Simulation summary

Q: What does optB86b-vdW give for a bilayer of GaSe-type In2SeTe (Se-In-In-Te from the bottom) on GaSe-type In2SeTe (Te-In-In-Se from the bottom) in AbbA BccB stacking (sites lettered from the bottom, anions in capitals) (remark: not checked against measurements; sensitive to the choice of valence shells)?
A: The interlayer distance between facing atomic planes is 2.919 Å.

Q: What does r²SCAN+rVV10 give for a bilayer of GaSe-type GaInTe2 (Te-Ga-In-Te from the bottom) on GaSe-type GaInTe2 (Te-In-Ga-Te from the bottom) in AbbA BaaB stacking (stacking listed bottom to top, anions in uppercase) (remark: not checked against measurements)?
A: The interlayer distance between facing atomic planes is 3.517 Å, the rigid-layer shear mode frequency is 11.4 1/cm and the wavenumber of the rigid-layer breathing mode is 20.8 1/cm.

Task: estimate the DFT (LDA) result for PtSSe(Se-Pt-S)/HfS$_{2}$ in AbC AbC stacking, PtSSe on top and its atoms listed from the bottom (stacking order: bottom → top, anions: uppercase, in-plane lattices: strained to match) (remark: not checked against measurements).
Answer: interlayer distance between facing atomic planes 2.787 Å, potential step ΔV (upper minus lower vacuum) -669.8 mV, rigid-layer shear mode frequency 19.7 1/cm and wavenumber of the rigid-layer breathing mode 31.7 1/cm

Task: estimate the r²SCAN+rVV10 result for an antiparallel bilayer of CaI2 in AbC AcB stacking (sites lettered from the bottom, anions in capitals).
Answer: interlayer distance between facing atomic planes 3.483 Å, rigid-layer shear mode frequency 12.1 1/cm and wavenumber of the rigid-layer breathing mode 23.8 1/cm

Q: What does rev-vdW-DF2 give for a vdW bilayer of Al$_{2}$Te$_{3}$ with α-In$_{2}$Se$_{3}$-type layers stacked AcBbA BcCaB and their four-coordinate sides in contact (stacking listed bottom to top, anions in uppercase) (remark: not checked against measurements; sensitive to the choice of valence shells)?
A: The interlayer distance between facing atomic planes is 3.486 Å.

Q: What does DFT (LDA) give for an antiparallel bilayer of GaSe-type AlSe on GaSe in AbbA BaaB stacking (stacking order: bottom → top, anions: uppercase, in-plane lattices: strained to match) (remark: not checked against measurements)?
A: The interlayer distance between facing atomic planes is 3.174 Å, the potential step ΔV (upper minus lower vacuum) is 35.7 mV, the rigid-layer shear mode frequency is 13.9 1/cm and the wavenumber of the rigid-layer breathing mode is 27.8 1/cm.

Task: estimate the r²SCAN+rVV10 result for a bilayer of WSSe (S-W-Se from the bottom) on WSSe (Se-W-S from the bottom) in AbA BcB stacking (at -4% biaxial strain, sites lettered from the bottom, anions in capitals) (remark: not checked against measurements).
Answer: interlayer distance between facing atomic planes 3.148 Å, potential step ΔV (upper minus lower vacuum) -52.3 mV, rigid-layer shear mode frequency 15.0 1/cm, wavenumber of the rigid-layer breathing mode 26.5 1/cm, splitting between the two highest valence bands at K 55 meV and mean on-site electrostatic potential of the top layer with respect to that of the bottom layer -50.8 mV

Q: What does DFT (LDA) give for a parallel bilayer of Bi2SeTe2 in AbCaB CaBcA stacking (stacking listed bottom to top, anions in uppercase) (remark: not checked against measurements)?
A: The interlayer distance between facing atomic planes is 2.679 Å, the rigid-layer shear mode frequency is 16.5 1/cm and the wavenumber of the rigid-layer breathing mode is 21.9 1/cm.